DFT-PBEsol run on body-centered cubic tantalum metal, substitutional vanadium atom (remark: this method missed its lab check) finished: isotropic elastic dipole (positive for lattice expansion) = -5.4 eV
B2GP-PLYP-D3(BJ)//ωB97X-D3(BJ) run on the gas-phase dissociation InH2Me → InHMe + H (remark: not checked against measurements) finished: bond dissociation energy D_0 = 2.93 eV
DFT-r2SCAN run on amorphous InGaZnO_x (In/Ga/Zn molar ratio 4/2/3), O atom (bonded to 1 In, 2 Ga and 1 Zn; 2.92 Å from the defect) at an O vacancy holding two H (charge 0; as two H on metals; the missing O was bonded to 3 In; nearest metals In at 2.0 Å, In at 2.2 Å, In at 2.3 Å, Ga at 3.0 Å and Zn at 3.1 Å) (remark: such values missed their lab check; a learned potential made the glass) finished: nuclear quadrupole coupling constant C_Q of ¹⁷O = 2.02 MHz, quadrupole asymmetry parameter η = 0.80
DFT-r2SCAN run on C (carbon) (Fd-3m), cleavage on the (110) plane, split where the atomic layer spacing is 1.26 Å finished: tensile stress across the cleavage plane when rigidly opened by 1.05 Å = 82.3 GPa, tensile stress across the cleavage plane when rigidly opened by 1.4 Å = 30.1 GPa, tensile stress across the cleavage plane when rigidly opened by 1.9 Å = 7.64 GPa, tensile stress across the cleavage plane when rigidly opened by 2.6 Å = 1.82 GPa, tensile stress across the cleavage plane when rigidly opened by 3.6 Å = 0.35 GPa
r²SCAN+rVV10 run on Si(001)-(2×1) with SB steps lacking rebonded edge atoms and H passivation away from the reaction site, reaction GeCl2(g) → GeCl2* (addition to dangling bonds; the Ge atom bridges the two sites) at two neighbouring atoms of a step's edge (bare Si and bare Si), 4.73 nm² surface cell (remark: one of the step's bonds has already formed) finished: zero-point correction to E_ads before reaction = 0.03 eV
r²SCAN+rVV10 run on substrate-free Hf0.5Zr0.5O2 film 6 cation layers thick, cut parallel to the (001) plane of the tetragonal P42/nmc crystal, indexed using lattice parameters 3.6, 3.6 and 5.2 Å, alternating planes of hafnium and zirconium, uptake of 1 HF per 26 Å² cell on each face (remark: not checked against measurements; the film left that phase as it relaxed, and what it became depends on the search) finished: surface excess energy per unit area relative to the parent crystal and gaseous HF at 0 K, averaged over both sides = 0.055 J m⁻², energy with respect to the bulk monoclinic (P21/c) phase and isolated HF at 0 K = 109.1 meV per cation, energy of adsorption on the initially bare film, per HF (negative when energetically favoured) = -2.636 eV
ωB97M-V/SMD//B3LYP-D4 with no outer waters run on the aqueous conversion of [Mn(HO2)(OH)(H2O)4] (octahedral, sextet, ligand bound by 1 O, protonated at O) to [Mn(H2O2)(OH)2(H2O)3] (octahedral, sextet, ligand bound by 1 OH, protonated at O and coordinated O), balanced by liquid water; ligand, in any protonation state: peroxide (remark: not checked against measurements) finished: standard Gibbs energy difference (products − reactants) at 25 °C = 0.2 kJ/mol
LAK ΔSCF on r²SCAN geometries run on amorphous InGaO_x (In/Ga = 1/5), O atom (of a hydroxyl; neighbours Ga at 1.98 Å (which has 5 O), Ga at 2.24 Å (5 O), In at 2.27 Å (6 O); H at 0.973 Å; 0.97 Å from the defect) at interstitial H (charge -1; as a hydroxyl; nearest metals Ga at 2.5 Å, In at 2.5 Å, Ga at 2.5 Å, Ga at 2.8 Å and In at 2.9 Å) (remark: a learned potential made the glass; metals trap two of the electrons, and in HSE06 such forms are almost never as stable as charge +1; without the cell's charged background, about 0.2 eV higher per unit of positive charge) finished: ΔEB(O 1s) with respect to the pristine-film O average = 1.46 eV